First-principles data

r2SCAN + SOC run on Ca4Bi2Te in I-42d finished: valence-band spin splitting Δ_v = 0.00 meV, VB spin-splitting coefficient α = 0.10 eV Å, CB spin splitting = 3 meV
r2SCAN + SOC run on ZnIBr in #46 finished: valence-band spin splitting Δ_v = 0.00 meV, VB spin-splitting coefficient α = 0.11 eV Å, CB spin splitting = 0.00 meV, spin-splitting coefficient α for conduction electrons = 0.08 eV Å
r2SCAN + SOC run on Na₄Pa₃TaN₈ in #166 finished: valence-band spin splitting Δ_v = 0.00 meV, VB spin-splitting coefficient α = 0.00 eV Å, CB spin splitting = 0.00 meV, spin-splitting coefficient α for conduction electrons = 0.00 eV Å
r2SCAN + SOC run on Bi₁₄O₁₆(SeO₄)₅ in #5 finished: valence-band spin splitting Δ_v = 3 meV, CB spin splitting = 15 meV, spin-splitting coefficient α for conduction electrons = 0.15 eV Å
r2SCAN + SOC run on Sr₂GeS₄ in #40 finished: valence-band spin splitting Δ_v = 0.00 meV, CB spin splitting = 0.00 meV
r2SCAN + SOC run on ZnRu(NH₃)₄(NO)(OH)Cl₄ in #36 finished: valence-band spin splitting Δ_v = 0.00 meV, CB spin splitting = 13 meV, spin-splitting coefficient α for conduction electrons = 0.06 eV Å
r2SCAN + SOC run on C5H6AgNO3 in P21 finished: valence-band spin splitting Δ_v = 0.00 meV, CB spin splitting = 0.00 meV
r2SCAN + SOC run on Cs₂RbInO₃ in #12 finished: valence-band spin splitting Δ_v = 0.00 meV, VB spin-splitting coefficient α = 0.00 eV Å, CB spin splitting = 0.00 meV, spin-splitting coefficient α for conduction electrons = 0.00 eV Å
r2SCAN + SOC run on CdSeO₄·H₂O in #14 finished: valence-band spin splitting Δ_v = 0.00 meV, VB spin-splitting coefficient α = 0.00 eV Å, CB spin splitting = 0.00 meV, spin-splitting coefficient α for conduction electrons = 0.00 eV Å
r2SCAN + SOC run on C₁₈H₁₂N₂O₂ in #2 finished: valence-band spin splitting Δ_v = 0.00 meV, VB spin-splitting coefficient α = 0.00 eV Å, CB spin splitting = 0.00 meV, spin-splitting coefficient α for conduction electrons = 0.00 eV Å
r2SCAN + SOC run on RhPSe in #14 finished: valence-band spin splitting Δ_v = 0.00 meV, VB spin-splitting coefficient α = 0.00 eV Å, CB spin splitting = 0.00 meV, spin-splitting coefficient α for conduction electrons = 0.00 eV Å
r2SCAN + SOC run on BaSrMgSbAs in #36 finished: valence-band spin splitting Δ_v = 0.00 meV, CB spin splitting = 0.00 meV, spin-splitting coefficient α for conduction electrons = 0.07 eV Å
r2SCAN + SOC run on BaNiSc₂S₄ in #63 finished: valence-band spin splitting Δ_v = 0.00 meV, VB spin-splitting coefficient α = 0.00 eV Å, CB spin splitting = 0.00 meV, spin-splitting coefficient α for conduction electrons = 0.00 eV Å
r2SCAN + SOC run on Gd2S3-type yttrium(III) oxide in #62 finished: valence-band spin splitting Δ_v = 0.00 meV, VB spin-splitting coefficient α = 0.00 eV Å, CB spin splitting = 0.00 meV, spin-splitting coefficient α for conduction electrons = 0.00 eV Å
r2SCAN + SOC run on Tl2Pb2Se3 in C2/m finished: valence-band spin splitting Δ_v = 0.00 meV, VB spin-splitting coefficient α = 0.00 eV Å, CB spin splitting = 0.00 meV, spin-splitting coefficient α for conduction electrons = 0.00 eV Å
r2SCAN + SOC run on Tl₂InSbCl₆ in #146 finished: valence-band spin splitting Δ_v = 11 meV, VB spin-splitting coefficient α = 0.17 eV Å, CB spin splitting = 33 meV
r2SCAN + SOC run on Li₄Sr₃Sn₂N₆ in #12 finished: valence-band spin splitting Δ_v = 0.00 meV, VB spin-splitting coefficient α = 0.00 eV Å, CB spin splitting = 0.00 meV, spin-splitting coefficient α for conduction electrons = 0.00 eV Å
r2SCAN + SOC run on AgBOF₂ in #14 finished: valence-band spin splitting Δ_v = 0.00 meV, VB spin-splitting coefficient α = 0.00 eV Å, CB spin splitting = 0.00 meV, spin-splitting coefficient α for conduction electrons = 0.00 eV Å
r2SCAN + SOC run on SrBi₂Al₂O₇ in #155 finished: valence-band spin splitting Δ_v = 28 meV, CB spin splitting = 33 meV
r2SCAN + SOC run on K₂CaCeTe₄ in #10 finished: valence-band spin splitting Δ_v = 0.00 meV, VB spin-splitting coefficient α = 0.00 eV Å, CB spin splitting = 0.00 meV, spin-splitting coefficient α for conduction electrons = 0.00 eV Å
r2SCAN + SOC run on C₂H₁₂BI₃N₂ in #11 finished: valence-band spin splitting Δ_v = 0.00 meV, VB spin-splitting coefficient α = 0.00 eV Å, CB spin splitting = 0.00 meV, spin-splitting coefficient α for conduction electrons = 0.00 eV Å
r2SCAN + SOC run on Rb2Th(SH)2S2 in C2/m finished: valence-band spin splitting Δ_v = 0.00 meV, VB spin-splitting coefficient α = 0.00 eV Å, CB spin splitting = 0.00 meV, spin-splitting coefficient α for conduction electrons = 0.00 eV Å
r2SCAN + SOC run on Ca2BeSi2O7 in P-421m finished: valence-band spin splitting Δ_v = 1 meV, CB spin splitting = 0.00 meV
r2SCAN + SOC run on CaSc₂Te₄ in #74 finished: valence-band spin splitting Δ_v = 0.00 meV, VB spin-splitting coefficient α = 0.00 eV Å, CB spin splitting = 0.00 meV, spin-splitting coefficient α for conduction electrons = 0.00 eV Å